First-principles data

zircon-type HfSiO4, N dopant on an O site, charge +3, spin 1, about C1 symmetry, nucleus: Hf with 8 O at 2.00 to 2.68 Å, 3.66 Å from the atom with the most spin by HSE06 (remark: this charge is never the stable one; a lower, rearranged state exists; the isotropic part lacks core polarization) → principal component of A(¹⁷⁷Hf) with the smallest absolute value 1.08 MHz, intermediate-magnitude principal value of the ¹⁷⁷Hf hyperfine tensor 1.19 MHz, ¹⁷⁷Hf A-tensor eigenvalue of largest magnitude 2.53 MHz
HfO2 [Pca21], Si on Hf's site, charge -1, spin 1/2, about C1 symmetry, nucleus: Hf with 7 O at 2.10 to 2.25 Å, 3.28 Å from the atom with the most spin by HSE06 (remark: the electron may be partly the host's own; the isotropic part lacks core polarization) → principal component of A(¹⁷⁷Hf) with the smallest absolute value 9.83 MHz, intermediate-magnitude principal value of the ¹⁷⁷Hf hyperfine tensor 10.2 MHz, ¹⁷⁷Hf A-tensor eigenvalue of largest magnitude 12.4 MHz
HfZrO4 [Pc], F on O's site next to a vacancy of O, polar orthorhombic phase, Hf and Zr in alternate (001) planes, charge 0, spin 1/2, on the O site with 2 Hf and 1 Zr at a mean 2.11 Å and the O site with 2 Hf and 2 Zr at a mean 2.19 Å, about C1 symmetry, nucleus: Hf with 5 O at 2.09 to 2.22 Å and 1 F at 2.19 Å, 3.21 Å from the atom with the most spin by HSE06 (remark: hardly checked against measurements for such a metal; the orbital term is left out, and may be large; the isotropic part lacks core polarization) → principal component of A(¹⁷⁷Hf) with the smallest absolute value -11.2 MHz, intermediate-magnitude principal value of the ¹⁷⁷Hf hyperfine tensor -24.6 MHz, ¹⁷⁷Hf A-tensor eigenvalue of largest magnitude -30.5 MHz